Calculated properties

Within r2SCAN, a (10-2)-oriented NiPd2Te2 surface in No. 11 (NM calculation) is found to have a surface energy σ of 0.60 J m-2.

The (114) surface of TaGaAs in I4/mmm was studied in r2SCAN, where its surface energy σ equals 1.40 J m-2.

Ca3Mg2As2Te2 in R-3m was studied in r2SCAN+rVV10, where its elastic shear modulus equals 34 GPa and its Young modulus equals 83 GPa.

Fe4CoSb2Te2 in No. 8 was studied in r2SCAN, where its highest magnetic moment on any atom equals 2.97 Bohr magnetons, its magnetisation μ_0M equals 0.86 T, its modulus of the electron spin polarization P(E_F) equals 74 % and its energetic preference for ferromagnetism over the lowest-lying alternative ordering equals 16 meV per magnetic atom.

Within r2SCAN, Tl2Ag2GeS4 in No. 21 is found to have a D_calc of 5.54 g/cm³ and a cohesive energy of 3.18 eV/atom.

a (101)-oriented B5AsP4 surface in No. 119 was studied in r2SCAN+rVV10 (remark: may be polar), where its surface energy σ equals 2.37 J m-2.

TlCu3O2 in No. 164 was studied in r2SCAN+rVV10, where its volume per atom equals 15.2 Å3/atom.

Within r2SCAN, a (01-12)-oriented Fe2Co surface in No. 164 is found to have a surface energy σ of 2.81 J m-2.